Calculated properties

## the third intermediate in the aqueous cleavage of the Ge-O bond of Ge(OH)F2-OSiH3 (a cluster model of SiGe's oxide) by H3PO4, 3 further explicit waters, etchant at 1 mol/L, associative path; at this point: adduct
B3LYP-D4/C-PCM results
Ge-O bond distance (bond to the leaving group): 1.973 Å

## undercoordinated In with one dangling bond, two bonds to As and one to O near the interface of HfO2-capped, In-terminated InAs(001), 0.2 Å into the InAs from interface 1, the upper cation-terminated (001) face of InAs against HfO2
HSE results
remark: one site in one model; one charge is only metastable; this method failed its lab check on Si and SiC; includes rebonding
vertical trap level above E_V of InAs, charge state 0 → +1: 0.44 eV
reorganisation energy released in charge state +1 after vertical charge transition from 0: 0.57 eV
ΔQ (+1/0): 15.6 amu^½ Å